Simulation summary

According to LAK with a full core hole on r2SCAN geometries, an O atom (neighbours Zn at 1.94 Å (which has 4 O), Zn at 1.96 Å (4 O), Zn at 2.00 Å (4 O), In at 2.20 Å (6 O)) in amorphous InZnO_x (In/Zn = 1/5) (defect-free, quenched sample 1, 1 eV broadening, energy scale calibrated to ZnO's measured peak) (remark: not checked against measurements; a learned potential made the glass) has a peak absorption cross section at the oxygen K edge (1st peak out of 2) of 1.16 Mb and an O K-edge absorption cross section at the 2nd of 2 peaks of 0.33 Mb.
At the r2SCAN with half a core hole level, an O atom (neighbours Ga at 1.87 Å (which has 4 O), Zn at 1.96 Å (4 O), Zn at 2.03 Å (4 O), Zn at 2.12 Å (4 O); 2.69 Å from the defect) at an O vacancy (charge +2; the missing O was bonded to 1 Ga and 2 Zn; nearest metals Zn at 2.3 Å, Zn at 2.6 Å, Ga at 2.9 Å, Zn at 3.1 Å and Zn at 3.1 Å) in amorphous GaZnO_x (Ga/Zn = 1/2) (1 eV broadening, energy scale calibrated to ZnO's measured peak) (remark: not checked against measurements; a learned potential made the glass) shows a peak photoabsorption cross section in the single-peaked O K-edge spectrum of 1.52 Mb.
According to LAK with a full core hole on r2SCAN geometries, an O atom (neighbours Ga at 1.77 Å (which has 4 O), Ga at 1.85 Å (3 O), Zn at 2.20 Å (5 O); 3.14 Å from the defect) at an O vacancy (charge 0; the missing O was bonded to 2 Ga and 2 Zn; nearest metals Ga at 1.6 Å, Ga at 1.8 Å, Zn at 2.5 Å, Zn at 2.6 Å and Zn at 2.8 Å) in amorphous GaZnO_x (Ga/Zn = 2/1) (1 eV broadening, energy scale calibrated to ZnO's measured peak) (remark: not checked against measurements; a learned potential made the glass) has a peak absorption cross section at the oxygen K edge (1st peak out of 4) of 0.76 Mb, an O K-edge absorption cross section at the 2nd of 4 peaks of 0.93 Mb, an O K-edge absorption cross section at the 3rd of 4 peaks of 0.72 Mb and an O K-edge absorption cross section at the 4th of 4 peaks of 0.46 Mb.
According to r2SCAN with half a core hole, an O atom (of a hydroxyl; neighbours Zn at 2.05 Å (which has 4 O), Zn at 2.12 Å (4 O), In at 2.25 Å (6 O); H at 0.971 Å; 0.97 Å from the defect) at interstitial H (charge +1; as a hydroxyl; nearest metals Zn at 2.4 Å, Zn at 2.5 Å, In at 2.7 Å, In at 2.7 Å and Zn at 3.0 Å) in amorphous InZnO_x (In/Zn = 1/2) (1 eV broadening, energy scale calibrated to ZnO's measured peak) (remark: not checked against measurements; a learned potential made the glass) has a peak absorption cross section at the oxygen K edge (1st peak out of 2) of 1.41 Mb and an O K-edge absorption cross section at the 2nd of 2 peaks of 1.05 Mb.
According to LAK with a full core hole on r2SCAN geometries, an O atom (neighbours Ga at 1.90 Å (which has 4 O), Ga at 1.96 Å (6 O), In at 2.08 Å (5 O)) in amorphous InGaO_x (In/Ga = 3/1) (defect-free, quenched sample 7, 1 eV broadening, energy scale calibrated to ZnO's measured peak) (remark: not checked against measurements; a learned potential made the glass) has a peak absorption cross section at the oxygen K edge (1st peak out of 2) of 0.77 Mb and an O K-edge absorption cross section at the 2nd of 2 peaks of 1.25 Mb.
According to r2SCAN with half a core hole, an O atom (neighbours In at 2.10 Å (which has 6 O), In at 2.19 Å (5 O), In at 2.21 Å (5 O), In at 2.27 Å (6 O)) in amorphous InZnO_x (In/Zn = 5/1) (defect-free, quenched sample 7, 1 eV broadening, energy scale calibrated to ZnO's measured peak) (remark: not checked against measurements; a learned potential made the glass) has a peak absorption cross section at the oxygen K edge (1st peak out of 4) of 1.12 Mb, an O K-edge absorption cross section at the 2nd of 4 peaks of 0.60 Mb, an O K-edge absorption cross section at the 3rd of 4 peaks of 0.93 Mb and an O K-edge absorption cross section at the 4th of 4 peaks of 0.67 Mb.
According to r2SCAN with half a core hole, an O atom (neighbours In at 2.05 Å (which has 5 O), Zn at 2.16 Å (5 O), In at 2.28 Å (6 O), In at 2.29 Å (6 O)) in a-InGaZnO (In:Ga:Zn = 2:1:3) (defect-free, quenched sample 6, 1 eV broadening, energy scale calibrated to ZnO's measured peak) (remark: not checked against measurements; a learned potential made the glass) has a peak absorption cross section at the oxygen K edge (1st peak out of 2) of 1.12 Mb and an O K-edge absorption cross section at the 2nd of 2 peaks of 0.98 Mb.
At the LAK with a full core hole on r2SCAN geometries level, an O atom (neighbours In at 2.14 Å (which has 5 O), In at 2.15 Å (5 O), In at 2.17 Å (7 O), In at 2.18 Å (6 O)) in a-InGaZnO (In:Ga:Zn = 10:1:1) (defect-free, quenched sample 6, rearranged to a lower form, 1 eV broadening, energy scale calibrated to ZnO's measured peak) (remark: not checked against measurements; a learned potential made the glass) shows a peak absorption cross section at the oxygen K edge (1st peak out of 2) of 1.33 Mb and an O K-edge absorption cross section at the 2nd of 2 peaks of 0.67 Mb.
At the LAK with a full core hole on r2SCAN geometries level, an O atom (neighbours Zn at 1.89 Å (which has 4 O), Zn at 2.04 Å (5 O), Zn at 2.09 Å (4 O), Zn at 2.10 Å (4 O)) in amorphous In-Ga-Zn oxide (In:Ga:Zn = 1:1:2) (defect-free, quenched sample 6, 1 eV broadening, energy scale calibrated to ZnO's measured peak) (remark: not checked against measurements; a learned potential made the glass) shows a peak absorption cross section at the oxygen K edge (1st peak out of 3) of 1.19 Mb, an O K-edge absorption cross section at the 2nd of 3 peaks of 1.22 Mb and an O K-edge absorption cross section at the 3rd of 3 peaks of 0.43 Mb.
According to r2SCAN with a full core hole, an O atom (neighbours Ga at 1.98 Å (which has 5 O), In at 2.14 Å (5 O), In at 2.18 Å (6 O), In at 2.27 Å (6 O)) in amorphous InGaO_x (In/Ga = 2/1) (defect-free, quenched sample 8, 1 eV broadening, energy scale calibrated to ZnO's measured peak) (remark: not checked against measurements; a learned potential made the glass) has a peak absorption cross section at the oxygen K edge (1st peak out of 3) of 1.11 Mb, an O K-edge absorption cross section at the 2nd of 3 peaks of 0.75 Mb and an O K-edge absorption cross section at the 3rd of 3 peaks of 0.67 Mb.
According to LAK with a full core hole on r2SCAN geometries, an O atom (neighbours Ga at 1.84 Å (which has 4 O), Ga at 1.98 Å (5 O), Ga at 2.00 Å (5 O)) in amorphous GaZnO_x (Ga/Zn = 5/1) (defect-free, quenched sample 5, 1 eV broadening, energy scale calibrated to ZnO's measured peak) (remark: not checked against measurements; a learned potential made the glass) has a peak absorption cross section at the oxygen K edge (1st peak out of 2) of 1.44 Mb and an O K-edge absorption cross section at the 2nd of 2 peaks of 0.59 Mb.
According to LAK with a full core hole on r2SCAN geometries, an O atom (neighbours Ga at 1.85 Å (which has 4 O), Zn at 1.89 Å (4 O), In at 2.05 Å (5 O); 3.82 Å from the defect) at an O vacancy (charge +2; the missing O was bonded to 1 In and 2 Ga; nearest metals Ga at 1.7 Å, Ga at 2.1 Å, In at 2.8 Å, Zn at 3.0 Å and Ga at 3.4 Å) in a-InGaZnO (In:Ga:Zn = 1:4:1) (1 eV broadening, energy scale calibrated to ZnO's measured peak) (remark: not checked against measurements; a learned potential made the glass) has a peak absorption cross section at the oxygen K edge (1st peak out of 4) of 0.87 Mb, an O K-edge absorption cross section at the 2nd of 4 peaks of 0.72 Mb, an O K-edge absorption cross section at the 3rd of 4 peaks of 0.66 Mb and an O K-edge absorption cross section at the 4th of 4 peaks of 0.65 Mb.
At the r2SCAN with a full core hole level, an O atom (neighbours Zn at 2.05 Å (which has 4 O), In at 2.15 Å (6 O), In at 2.17 Å (6 O), In at 2.20 Å (3 O); 3.39 Å from the defect) at an O vacancy (charge 0; the missing O was bonded to 1 In and 2 Ga; nearest metals In at 1.5 Å, Ga at 1.7 Å, Ga at 2.8 Å, Zn at 3.2 Å and Zn at 3.3 Å) in amorphous In-Ga-Zn oxide (In:Ga:Zn = 2:1:1) (1 eV broadening, energy scale calibrated to ZnO's measured peak) (remark: not checked against measurements; a learned potential made the glass) shows a peak absorption cross section at the oxygen K edge (1st peak out of 4) of 0.91 Mb, an O K-edge absorption cross section at the 2nd of 4 peaks of 0.87 Mb, an O K-edge absorption cross section at the 3rd of 4 peaks of 0.57 Mb and an O K-edge absorption cross section at the 4th of 4 peaks of 0.33 Mb.
At the r2SCAN with half a core hole level, an O atom (of a hydroxyl; neighbours In at 2.15 Å (which has 6 O), In at 2.25 Å (6 O), In at 2.27 Å (6 O); H at 0.992 Å; 0.99 Å from the defect) at interstitial H (charge +1; as a hydroxyl; nearest metals In at 2.6 Å, In at 2.6 Å, In at 2.6 Å, In at 2.7 Å and In at 2.8 Å) in amorphous In2O3 (1 eV broadening, energy scale calibrated to ZnO's measured peak) (remark: not checked against measurements; a learned potential made the glass) shows a peak absorption cross section at the oxygen K edge (1st peak out of 3) of 0.69 Mb, an O K-edge absorption cross section at the 2nd of 3 peaks of 1.34 Mb and an O K-edge absorption cross section at the 3rd of 3 peaks of 1.34 Mb.
According to r2SCAN with a full core hole, an O atom (neighbours Zn at 1.86 Å (which has 4 O), In at 2.07 Å (5 O), In at 2.09 Å (5 O); 1.98 Å from the defect) at an O vacancy (charge +2; the missing O was bonded to 2 In, 1 Ga and 1 Zn; nearest metals In at 2.5 Å, Zn at 2.5 Å, In at 2.6 Å, Ga at 3.1 Å and Ga at 3.1 Å) in a-InGaZnO (In:Ga:Zn = 3:2:1) (1 eV broadening, energy scale calibrated to ZnO's measured peak) (remark: not checked against measurements; a learned potential made the glass) has a peak absorption cross section at the oxygen K edge (1st peak out of 3) of 1.12 Mb, an O K-edge absorption cross section at the 2nd of 3 peaks of 0.98 Mb and an O K-edge absorption cross section at the 3rd of 3 peaks of 0.34 Mb.
At the r2SCAN with a full core hole level, an O atom (neighbours Ga at 1.85 Å (which has 4 O), Zn at 1.97 Å (4 O), Zn at 2.10 Å (4 O), In at 2.24 Å (6 O); 3.59 Å from the defect) at an O vacancy (charge 0; the missing O was bonded to 2 In and 2 Zn; nearest metals In at 1.8 Å, In at 1.9 Å, Zn at 2.0 Å, Zn at 2.6 Å and Ga at 3.7 Å) in a-InGaZnO (In:Ga:Zn = 5:1:6) (1 eV broadening, energy scale calibrated to ZnO's measured peak) (remark: not checked against measurements; a learned potential made the glass) shows a peak absorption cross section at the oxygen K edge (1st peak out of 3) of 1.06 Mb, an O K-edge absorption cross section at the 2nd of 3 peaks of 1.03 Mb and an O K-edge absorption cross section at the 3rd of 3 peaks of 0.35 Mb.